Simulation summary

We ran r2SCAN + T-matrix and Boltzmann transport on the point defect Ru_Si in 4H-SiC (4H polytype, Si(h) site, q = 0, defect concentration 1×10²⁰ cm⁻³) (remark: this method missed its lab check) and found that its mean phonon-defect scattering rate (2 THz) is 0.85 ns⁻¹, its mean phonon-defect scattering rate (3 THz) is 9.6 ns⁻¹, its mean phonon-defect scattering rate (4 THz) is 230 ns⁻¹, its mean phonon-defect scattering rate (6 THz) is 100 ns⁻¹, its mean phonon-defect scattering rate (8 THz) is 65 ns⁻¹ and its mean phonon-defect scattering rate (12 THz) is 77 ns⁻¹.
When H on P's site in zinc-blende BP (F-43m) (neutral, H relaxed off the site, 1e20 defects/cm³) is calculated with PBEsol (partly with r2SCAN force constants) + T-matrix and Boltzmann transport (remark: the same calculation in r2SCAN missed its lab check; from a small supercell, whose images affect the defect strongly), the mean phonon-defect scattering rate (1.5 THz) is 0.29 ns⁻¹, the mean phonon-defect scattering rate (2 THz) is 0.94 ns⁻¹, the mean phonon-defect scattering rate (3 THz) is 5.5 ns⁻¹, the mean phonon-defect scattering rate (4 THz) is 22 ns⁻¹, the mean phonon-defect scattering rate (6 THz) is 170 ns⁻¹ and the mean phonon-defect scattering rate (8 THz) is 150 ns⁻¹.
We ran r2SCAN + T-matrix and Boltzmann transport on the point defect H_O in wurtzite BeO (P6_3mc) (1×10²⁰ cm⁻³ defects in the -1 charge state, H displaced on relaxation into an interstitial–vacancy-like pair, without phonon–carrier scattering) (remark: this method missed its lab check on dopants that give free carriers; the defect's scattering is probably a little low) and found that its mean phonon-defect scattering rate (3 THz) is 2.3 ns⁻¹, its mean phonon-defect scattering rate (4 THz) is 9.2 ns⁻¹, its mean phonon-defect scattering rate (6 THz) is 84 ns⁻¹, its mean phonon-defect scattering rate (8 THz) is 120 ns⁻¹, its mean phonon-defect scattering rate (12 THz) is 150 ns⁻¹ and its mean phonon-defect scattering rate (16 THz) is 170 ns⁻¹.
When the point defect As_In in bixbyite In2O3 (Ia-3) (In site with S6 symmetry, charge state +2, free-carrier scattering neglected, defect concentration 1 × 10²⁰ cm⁻³) is calculated with HSE06 (partly with r2SCAN force constants) + T-matrix and Boltzmann transport (remark: the same calculation in r2SCAN missed its lab check on dopants that give free carriers; the defect's scattering is probably a little low), the mean phonon-defect scattering rate (0.5 THz) is 0.013 ns⁻¹, the mean phonon-defect scattering rate (1 THz) is 0.21 ns⁻¹, the mean phonon-defect scattering rate (1.5 THz) is 1.1 ns⁻¹, the mean phonon-defect scattering rate (2 THz) is 3.9 ns⁻¹, the mean phonon-defect scattering rate (3 THz) is 38 ns⁻¹ and the mean phonon-defect scattering rate (4 THz) is 87 ns⁻¹.
When the point defect Ce_C in diamond (C) (with 1 × 10²⁰ cm⁻³ of charge-neutral defects) is calculated with PBEsol (partly with r2SCAN force constants) + T-matrix and Boltzmann transport (remark: the same calculation in r2SCAN missed its lab check; from a small supercell, whose images affect the defect strongly), the mean phonon-defect scattering rate (4 THz) is 300 ns⁻¹, the mean phonon-defect scattering rate (6 THz) is 30 ns⁻¹, the mean phonon-defect scattering rate (8 THz) is 35 ns⁻¹, the mean phonon-defect scattering rate (12 THz) is 78 ns⁻¹, the mean phonon-defect scattering rate (16 THz) is 160 ns⁻¹ and the mean phonon-defect scattering rate (24 THz) is 150 ns⁻¹.
When Fe on Al's site in wurtzite AlN (P63mc) (charge +1, 4 unpaired electrons, no free-carrier scattering, 1e20 defects/cm³) is calculated with HSE06 (partly with r2SCAN force constants) + T-matrix and Boltzmann transport (remark: the same calculation in r2SCAN missed its lab check on dopants that give free carriers; the defect's scattering is probably a little low; leaves out scattering by the defect's spin or reorientation), the mean phonon-defect scattering rate (2 THz) is 0.91 ns⁻¹, the mean phonon-defect scattering rate (3 THz) is 5.0 ns⁻¹, the mean phonon-defect scattering rate (4 THz) is 20 ns⁻¹, the mean phonon-defect scattering rate (6 THz) is 180 ns⁻¹, the mean phonon-defect scattering rate (8 THz) is 98 ns⁻¹ and the mean phonon-defect scattering rate (12 THz) is 120 ns⁻¹.
We ran HSE06 (partly with r2SCAN force constants) + T-matrix and Boltzmann transport on Zn on Ge's site in zinc-blende GeSi (F-43m) (ordered model, charge -2, no free-carrier scattering, 1e20 defects/cm³) (remark: the same calculation in r2SCAN missed its lab check on dopants that give free carriers; the real, disordered material conducts heat much less well) and found that its mean phonon-defect scattering rate (0.5 THz) is 0.0065 ns⁻¹, its mean phonon-defect scattering rate (1 THz) is 0.10 ns⁻¹, its mean phonon-defect scattering rate (1.5 THz) is 0.56 ns⁻¹, its mean phonon-defect scattering rate (2 THz) is 2.6 ns⁻¹, its mean phonon-defect scattering rate (3 THz) is 52 ns⁻¹ and its mean phonon-defect scattering rate (4 THz) is 36 ns⁻¹.
We ran r2SCAN + T-matrix and Boltzmann transport on Sc on Si's site in beta-Si3N4 (P63/m) (charge -1, no free-carrier scattering, 1e20 defects/cm³) (remark: this method missed its lab check on dopants that give free carriers; the defect's scattering is probably a little low; this method makes the pure crystal's conductivity far too high) and found that its mean phonon-defect scattering rate (2 THz) is 1.7 ns⁻¹, its mean phonon-defect scattering rate (3 THz) is 27 ns⁻¹, its mean phonon-defect scattering rate (4 THz) is 82 ns⁻¹, its mean phonon-defect scattering rate (6 THz) is 210 ns⁻¹, its mean phonon-defect scattering rate (8 THz) is 180 ns⁻¹ and its mean phonon-defect scattering rate (12 THz) is 130 ns⁻¹.
When the point defect Ta_In in zinc-blende InP (F-43m) (charge state 0, 2 unpaired spins, defect concentration 1e20 cm⁻³) is calculated with HSE06 (partly with r2SCAN force constants) + T-matrix and Boltzmann transport (remark: the same calculation in r2SCAN missed its lab check; leaves out scattering by the defect's spin or reorientation; from a small supercell, whose images affect the defect strongly), the mean phonon-defect scattering rate (0.5 THz) is 0.027 ns⁻¹, the mean phonon-defect scattering rate (1 THz) is 0.49 ns⁻¹, the mean phonon-defect scattering rate (1.5 THz) is 3.3 ns⁻¹, the mean phonon-defect scattering rate (2 THz) is 13 ns⁻¹ and the mean phonon-defect scattering rate (3 THz) is 14 ns⁻¹.
We ran HSE06 (partly with r2SCAN force constants) + T-matrix and Boltzmann transport on interstitial Zn in MgO (Fm-3m) (charge +2, no free-carrier scattering, 1e20 defects/cm³) (remark: the same calculation in r2SCAN missed its lab check on dopants that give free carriers; the defect's scattering is probably a little low) and found that its mean phonon-defect scattering rate (2 THz) is 660 ns⁻¹, its mean phonon-defect scattering rate (3 THz) is 750 ns⁻¹, its mean phonon-defect scattering rate (4 THz) is 350 ns⁻¹, its mean phonon-defect scattering rate (6 THz) is 340 ns⁻¹, its mean phonon-defect scattering rate (8 THz) is 210 ns⁻¹ and its mean phonon-defect scattering rate (12 THz) is 320 ns⁻¹.
When Fe on Ga's site in ZnInGaO4 (R3m) (ordered model, charge +1, 4 unpaired electrons, no free-carrier scattering, 1e20 defects/cm³) is calculated with r2SCAN + T-matrix and Boltzmann transport (remark: this method missed its lab check on dopants that give free carriers; the defect's scattering is probably a little low; leaves out scattering by the defect's spin or reorientation; the change in the bonds probably reaches beyond the atoms calculated; the real, disordered material conducts heat much less well), the mean phonon-defect scattering rate (0.5 THz) is 0.0039 ns⁻¹, the mean phonon-defect scattering rate (1 THz) is 0.048 ns⁻¹, the mean phonon-defect scattering rate (1.5 THz) is 0.21 ns⁻¹, the mean phonon-defect scattering rate (2 THz) is 0.66 ns⁻¹, the mean phonon-defect scattering rate (3 THz) is 15 ns⁻¹ and the mean phonon-defect scattering rate (4 THz) is 16 ns⁻¹.
We ran HSE06 (partly with r2SCAN force constants) + T-matrix and Boltzmann transport on O on As's site in zinc-blende InAs (F-43m) (charge +1, no free-carrier scattering, 1e20 defects/cm³) (remark: the same calculation in r2SCAN missed its lab check on dopants that give free carriers; the defect's scattering is probably a little low) and found that its mean phonon-defect scattering rate (0.5 THz) is 0.83 ns⁻¹, its mean phonon-defect scattering rate (1 THz) is 82 ns⁻¹, its mean phonon-defect scattering rate (1.5 THz) is 42 ns⁻¹ and its mean phonon-defect scattering rate (2 THz) is 73 ns⁻¹.
We ran r2SCAN + T-matrix and Boltzmann transport on the point defect Pt_Si in diamond cubic Si (Fd-3m) (net charge +1, 1 unpaired e⁻, 1E20 defects/cc, free-carrier scattering omitted) (remark: this method missed its lab check on dopants that give free carriers; leaves out scattering by the defect's spin or reorientation; rough, as its electronic state depends on the k-points) and found that its mean phonon-defect scattering rate (1 THz) is 3.9 ns⁻¹, its mean phonon-defect scattering rate (1.5 THz) is 77 ns⁻¹, its mean phonon-defect scattering rate (2 THz) is 610 ns⁻¹, its mean phonon-defect scattering rate (3 THz) is 290 ns⁻¹, its mean phonon-defect scattering rate (4 THz) is 140 ns⁻¹ and its mean phonon-defect scattering rate (6 THz) is 130 ns⁻¹.
We ran r2SCAN + T-matrix and Boltzmann transport on copper on the boron site in cubic BN (charge -2, no free-carrier scattering, 1e20 defects/cm³) (remark: this method missed its lab check on dopants that give free carriers; the defect's scattering is probably a little low) and found that its mean phonon-defect scattering rate (3 THz) is 0.74 ns⁻¹, its mean phonon-defect scattering rate (4 THz) is 3.8 ns⁻¹, its mean phonon-defect scattering rate (6 THz) is 350 ns⁻¹, its mean phonon-defect scattering rate (8 THz) is 120 ns⁻¹, its mean phonon-defect scattering rate (12 THz) is 63 ns⁻¹ and its mean phonon-defect scattering rate (16 THz) is 130 ns⁻¹.
When the point defect B_Sb in aluminum antimonide AlSb (F-43m) (charge state -2, free-carrier scattering neglected, defect concentration 1 × 10²⁰ cm⁻³) is calculated with r2SCAN + T-matrix and Boltzmann transport (remark: this method missed its lab check on dopants that give free carriers; the defect's scattering is probably a little low), the mean phonon-defect scattering rate (0.5 THz) is 0.068 ns⁻¹, the mean phonon-defect scattering rate (1 THz) is 1.3 ns⁻¹, the mean phonon-defect scattering rate (1.5 THz) is 9.5 ns⁻¹, the mean phonon-defect scattering rate (2 THz) is 44 ns⁻¹ and the mean phonon-defect scattering rate (3 THz) is 120 ns⁻¹.
When interstitial Na in alpha-Al2O3 (R-3c) (charge +1, no free-carrier scattering, 1e20 defects/cm³) is calculated with PBEsol (partly with r2SCAN force constants) + T-matrix and Boltzmann transport (remark: the same calculation in r2SCAN missed its lab check on dopants that give free carriers; the defect's scattering is probably a little low), the mean phonon-defect scattering rate (2 THz) is 0.34 ns⁻¹, the mean phonon-defect scattering rate (3 THz) is 1.8 ns⁻¹, the mean phonon-defect scattering rate (4 THz) is 6.0 ns⁻¹, the mean phonon-defect scattering rate (6 THz) is 69 ns⁻¹, the mean phonon-defect scattering rate (8 THz) is 130 ns⁻¹ and the mean phonon-defect scattering rate (12 THz) is 160 ns⁻¹.